Formula & Symmetry & Case & Functional & Remark & Result \\
\hline
Au$_{12}$MgPd$_3$ & P4/mmm & platinum replacing palladium (PtPd) (site 2 of 2), 1 in every 6 substituted & r2SCAN & - & density of states within about 0.4 eV of the Fermi level 0.303 states/eV per atom \\
RuAgBi2O6 & R3 & - & PBEsol & doubtful: the moment doesn't fit the electron count, so bands are partly filled on this k-mesh & density of states within about 0.4 eV of the Fermi level 0.495 states/eV per atom; spin polarisation near the Fermi level -3.43 %; largest spin moment on one atom 0.317 μB \\
CoHfInIr & F$\bar{4}$3m & rhodium replacing cobalt (RhCo), 1 in every 8 substituted & HSE06 & - & density of states within about 0.4 eV of the Fermi level 0.252 states/eV per atom; spin polarisation near the Fermi level 59.94 %; net spin moment of the cell 8.312 μB; largest spin moment on one atom 1.780 μB \\
AgCsNpS$_3$ & Cmcm & - & r2SCAN & - & density of states within about 0.4 eV of the Fermi level 0.058 states/eV per atom; spin polarisation near the Fermi level 97.98 %; largest spin moment on one atom 3.002 μB \\
SrCaAu2Sn2 & P-3m1 & - & optB88-vdW & doubtful & density of states within about 0.4 eV of the Fermi level 0.366 states/eV per atom \\
Cu$_3$S$_4$Sb & Pmn2$_1$ & nitrogen replacing sulfur (NS) (site 2 of 3), 1 in every 16 substituted & r²SCAN+SOC & - & density of states within about 0.4 eV of the Fermi level 0.308 states/eV per atom \\
In$_3$S$_4$ & C2/m & - & rev-vdW-DF2 & - & density of states within about 0.4 eV of the Fermi level 0.185 states/eV per atom \\
InZr$_3$ & I4/mmm & neutral indium-on-zirconium antisite (InZr) (site 1 of 2), simulation box of 36 atoms & BEEF-vdW & - & density of states within about 0.4 eV of the Fermi level 0.982 states/eV per atom \\
ordered TaW$_{0.25}$Mo$_{0.75}$ & Pmmm & neutral molybdenum vacancy (VMo) (site 1 of 2), simulation box of 32 atoms & PBEsol & - & density of states within about 0.4 eV of the Fermi level 0.808 states/eV per atom \\
Ba$_3$MnO$_6$Sb$_2$ & P$\bar{3}$ & cesium replacing barium (CsBa) (9-fold site), 1 in every 9 substituted & r2SCAN & - & density of states within about 0.4 eV of the Fermi level 0.189 states/eV per atom; spin polarisation near the Fermi level 14.36 %; net spin moment of the cell 12.63 μB; largest spin moment on one atom 4.280 μB \\
HfPd$_3$SeTe$_7$ & P3m1 & platinum replacing palladium (PtPd) (site 3 of 3), 1 in every 9 substituted & r²SCAN+rVV10 & - & density of states within about 0.4 eV of the Fermi level 0.406 states/eV per atom \\
YSc5S6 & C2/m & - & PBEsol & - & density of states within about 0.4 eV of the Fermi level 0.509 states/eV per atom; shear modulus (Hill average) 54.61 GPa; Young's modulus (Hill average) 140.3 GPa; Poisson's ratio (Hill average) 0.284; longitudinal speed of sound in a polycrystal 6.752 km/s; transverse speed of sound in a polycrystal 3.706 km/s \\
InPdTi & P$\bar{6}$2m & - & AM05 & - & density of states within about 0.4 eV of the Fermi level 0.796 states/eV per atom \\
AgFe$_5$Ge$_2$ & Pn$\bar{3}$m & dopants far apart & MGGAC & - & density of states within about 0.4 eV of the Fermi level 0.657 states/eV per atom; spin polarisation near the Fermi level -54.10 %; net spin moment of the cell 26.97 μB; largest spin moment on one atom 2.879 μB \\
HfMo$_2$N$_2$Ti & Pm & - & SG4 & - & density of states within about 0.4 eV of the Fermi level 0.464 states/eV per atom \\
BaGe$_{12}$Pt$_4$ & Im$\bar{3}$ & copper replacing platinum (CuPt), 1 in every 8 substituted & r2SCAN & - & density of states within about 0.4 eV of the Fermi level 0.463 states/eV per atom \\